DFT results

Crystal, Space group, Case, Method, Remark, Result
AlTaO4, "Pnc2, no. 30", hole-type charge carriers, r2SCAN+SOC, -, "Seebeck coefficient (1e+18 cm⁻³ doping, 900 K) 772 uV/K; Seebeck coefficient (1e+19 cm⁻³ doping, 900 K) 574 uV/K; Seebeck coefficient (1e+20 cm⁻³ doping, 900 K) 377 uV/K; Seebeck coefficient (1e+21 cm⁻³ doping, 900 K) 188 uV/K"
MgCdTeSe, "Cc, no. 9", -, r2SCAN+rVV10 and r2SCAN, -, stiffness coefficient c46 0.0 GPa
KGd2CuS4, "Cmcm, no. 63", -, r2SCAN and PBEsol, -, electronic contribution to the dielectric constant 7.01; ε_ionic 8.11; index of refraction (n) 2.65; double refraction 0.320; below-bandgap Fresnel reflectance 0.204; α_e 29.7 Å³ per formula unit
Al2Se3, Cc, -, r2SCAN+rVV10 and r2SCAN, -, vibrational frequency with the highest IR intensity 309 cm-1; integrated molar absorption coefficient of the strongest IR band 371 km/mol; total IR intensity 1747 km/mol; max. polar LO freq. 441 cm-1
FeZr3F15, "R-3c, no. 167", at 300 kelvin, r2SCAN+U, -, κ_L along a 3.0 W m-1 K-1; lattice thermal conductivity along [010] 3.0 W m-1 K-1; κ_lat (c axis) 4.8 W m-1 K-1
NaYMgWO6, "P21, no. 4", -, r²SCAN, signs depend on the cell's orientation, linear electro-optic coefficient r12 2.08 pm/V; linear electro-optic coefficient r41 -0.79 pm/V; linear electro-optic coefficient r52 -0.63 pm/V; linear electro-optic coefficient r32 0.50 pm/V; linear electro-optic coefficient r61 0.30 pm/V; linear electro-optic coefficient r22 0.10 pm/V
double perovskite LiLa2IrO6, -, -, r²SCAN, without LO-TO splitting, highest-frequency Γ mode without LO–TO splitting 687 cm-1
YBiO4, "C2/c, no. 15", at 600 kelvin, r²SCAN, -, median mean free path of heat-carrying phonons 7.8 nm; v_median of heat-carrying phonons 2.6 km/s; median τ_ph (heat carriers) 2.9 ps
Ag2Te, "P212121, no. 19", n-type carriers, r2SCAN+SOC, "The undoped crystal's own electrons and holes change the coefficient by 10 μV/K or more up to 10¹⁹ per cm³ at 300 K, up to 10¹⁹ at 600 K and up to 10²⁰ at 900 K, and the second set's often at heavier doping and lower temperature too. Those values, of which some even have their sign reversed, hang on the overlap, and on giving electrons and holes the same relaxation time. r2SCAN can close a real gap. HSE06 gives these bands no gap", (S²σ/τ)_max at room temperature 3.9 ×10¹⁰ W/(m K² s); (S²σ/τ)_max at T = 600 K 18 ×10¹⁰ W/(m K² s); (S²σ/τ)_max at T = 900 K 34 ×10¹⁰ W/(m K² s)
Cs2LiMnO4, "Cmc21, no. 36", at 300 kelvin, r2SCAN+U, -, 50% thermal conductivity accumulation frequency 33 cm-1; 90% thermal conductivity accumulation frequency 152 cm-1
ordered Hg0.5Cd0.5S, "Pmn21, no. 31", -, r2SCAN+rVV10 and r2SCAN, -, conduction-band Fröhlich electron–phonon coupling constant 0.440; conduction-band polaron binding energy 12 meV; m*_pol (electron) 0.089 m0; hole polaron coupling constant (Froehlich alpha) 1.15; h⁺ polaron binding energy 32 meV; effective longitudinal optical phonon frequency 27 meV
Y3CuGeS7, P63, electrons, HSE06+SOC, -, "Seebeck coefficient (1e+18 cm⁻³ doping, 300 K) -543 uV/K; Seebeck coefficient (1e+19 cm⁻³ doping, 300 K) -348 uV/K; Seebeck coefficient (1e+20 cm⁻³ doping, 300 K) -182 uV/K; Seebeck coefficient (1e+21 cm⁻³ doping, 300 K) -79 uV/K"
CsAlO2, "Fd-3m, no. 227", n-type carriers, HSE06+SOC, -, maximum power factor divided by relaxation time at room temperature with a Seebeck coefficient magnitude of at least 100 μV/K 2.4 ×10¹⁰ W/(m K² s); maximum power factor divided by relaxation time at 600 K with a Seebeck coefficient magnitude of at least 100 μV/K 39 ×10¹⁰ W/(m K² s)
B1 SrSe, -, -, r2SCAN+rVV10, -, Sr phonon band center 117 cm-1; Se phonon band center 123 cm-1
Zn2SiSe4, "I-42m, no. 121", at 300 kelvin, r²SCAN, -, frequency below which phonons contribute 50% of κ_L in 100 nm grains 50 cm-1; frequency below which phonons contribute 90% of κ_L in 100 nm grains 91 cm-1
Pb5V3O12Cl, P63/m, -, r²SCAN, has imaginary modes; without LO-TO splitting, highest-frequency Γ mode without LO–TO splitting 872 cm-1